optB88-vdW run on CoPd₂NiSi₄ (#6) (remark: doubtful: it includes the strain energy of another functional's geometry) finished: formation enthalpy = -0.4 eV atom⁻¹
MACE-MPA-0 (machine-learned potential) run on Y₃Co₇Pt₂ (#166) finished: formation enthalpy = -0.3 eV atom⁻¹
r2SCAN meta-GGA run on MgZnMo₂P₄ (#164) finished: formation enthalpy = -0.5 eV atom⁻¹
MACE-MPA-0 (machine-learned potential) run on CsErSe₂ (#166) finished: formation enthalpy = -1.7 eV atom⁻¹